{"formula": "monoclinic Zr₂Se₃Te", "sg": "Cc", "case": "2D slab, 2 layers", "xc": "HSE06+D3", "calculated minimum direct band gap [eV]": 0.678}
{"formula": "RuCoNiAl3", "sg": "P4mm", "case": "Si substituting for Al (next to 6 Al, 4 Co and 4 Ni), 1 in 12", "xc": "GGA-PBEsol", "unit-cell parameter a [Å]": 2.923, "unit cell dimension c [Å]": 8.456, "average distance from the dopant site to its 14 nearest neighbors [Å]": 2.611, "change in average atomic volume [%]": -0.647}